PBE0-D3(BJ) predicts that the gas-phase reaction Ti(NMe2)3(OSiH3) → Ti(NMe2)2(OSiH3) + NMe2 has a d<sub>reactant</sub>(Ti-N), leaving ligand of 1.884 Å, a cumulative Wiberg-Mayer bond order of the leaving ligand to the remaining fragment of 1.01, a relaxed force constant (1/compliance constant) of the scissile bond of 323 N/m, a sum of Bader atomic charges over the leaving ligand in the reactant of -0.49 e and a D<sub>e</sub> to unrelaxed fragments of 355 kJ mol⁻¹. PBE0-D3(BJ) predicts that the gas-phase reaction Ti(NMe2)3(NEt2) → Ti(NMe2)3 + NEt2 has a d<sub>reactant</sub>(Ti-N), leaving ligand of 1.900 Å, a cumulative Wiberg-Mayer bond order of the leaving ligand to the remaining fragment of 0.96, a relaxed force constant (1/compliance constant) of the scissile bond of 300 N/m, a sum of Bader atomic charges over the leaving ligand in the reactant of -0.52 e and a D<sub>e</sub> to unrelaxed fragments of 370 kJ mol⁻¹. PBE0-D3(BJ) gives the gas-phase reaction Ti(NMe2) → Ti + NMe2 a d<sub>reactant</sub>(Ti-N), leaving ligand of 1.914 Å, a cumulative Wiberg-Mayer bond order of the leaving ligand to the remaining fragment of 0.98, a relaxed force constant (1/compliance constant) of the scissile bond of 294 N/m, a sum of Bader atomic charges over the leaving ligand in the reactant of -0.62 e and a D<sub>e</sub> to unrelaxed fragments of 309 kJ mol⁻¹. PBE0-D3(BJ) predicts that the gas-phase reaction Ti(MeCp)(NEtMe)3 → Ti(MeCp)(NEtMe)2 + NEtMe has a d<sub>reactant</sub>(Ti-N), leaving ligand of 1.935 Å, a cumulative Wiberg-Mayer bond order of the leaving ligand to the remaining fragment of 0.93, a relaxed force constant (1/compliance constant) of the scissile bond of 264 N/m, a sum of Bader atomic charges over the leaving ligand in the reactant of -0.54 e and a D<sub>e</sub> to unrelaxed fragments of 331 kJ mol⁻¹. PBE0-D3(BJ) predicts that the gas-phase reaction TiCp2(NEt2)2 → TiCp2(NEt2) + NEt2 has a d<sub>reactant</sub>(Ti-N), leaving ligand of 1.980 Å, a cumulative Wiberg-Mayer bond order of the leaving ligand to the remaining fragment of 0.93, a relaxed force constant (1/compliance constant) of the scissile bond of 202 N/m, a sum of Bader atomic charges over the leaving ligand in the reactant of -0.50 e and a D<sub>e</sub> to unrelaxed fragments of 261 kJ mol⁻¹.